Calculated properties

formula & case & method & remark & E$_{seg}$ relative to the most stable site in bulk Cu, averaged per solute atom (negative if bound) [eV] \\
\hline
O at the asymmetric grain boundary (Σ75, 52.2°, (3 $\bar{4}$ 0)/(2 $\bar{1}$1 10)) in face-centered cubic Cu & lowest-energy structure located, 2.09 solutes per nm² & RPBE & not checked against measurements; the solute changed the boundary's structure & -1.09 \\